Computed values

formula & space group & system & theory & remark & vacuum work function [eV] & expt. \\
\hline
titanium disilicide (TiSi$_2$) & - & slab model of the (001) surface, ~8 Å thick & DFT-PBEsol & - & 3.80 & - \\
zirconium nitride (ZrN) & - & slab model of the (10$\bar{1}$0) surface, ~8 Å thick, outermost Zr replaced by Ta & DFT-r2SCAN & - & 3.81 & - \\
CoAl$_2$ & #164 & (11$\bar{2}$0) surface plane, 4.1 Å thin film & DFT-PBEsol & - & 4.25 & - \\
copper (Cu) & - & (110) surface plane, 11.3 Å thin film & DFT-PBEsol & - & 4.50 & work function = 4.7 eV (fcc, (110) face) \\
HfRh3 & Pm-3m & (111) surface, 11.2 Å film & rev-vdW-DF2 & - & 4.84 & - \\
ZrTiSi$_4$ & #22 & (110) surface plane, 8.5 Å thin film & DFT (LDA) & - & 4.21 & - \\
hafnium nitride (HfN) & #194 & (10$\bar{1}$0) surface plane, 8.1 Å thin film & DFT-PBEsol & - & 3.82 & HfN (Fm-3m): work function = 3.7 eV \\
Zr$_2$NbC$_2$N & #164 & (10$\bar{1}$0) surface plane, 5.6 Å thin film & DFT-PBEsol & - & 3.80 & - \\
GeBi$_2$Te$_4$ & #160 & isolated sheet, layer count 2 & rev-vdW-DF2 & doubtful & 5.45 & - \\
L12 Fe$_3$Ge & - & (111) surface plane, 4.1 Å thin film & DFT-PBE & - & 4.69 & - \\
WMo$_3$ & #166 & (0001) surface plane, 5.5 Å thin film & DFT-PBEsol & - & 4.14 & - \\
Ga$_4$AlSb$_5$ & #160 & (11$\bar{2}$0) surface plane, 6.5 Å thin film & DFT-PBE & doubtful & 4.50 & - \\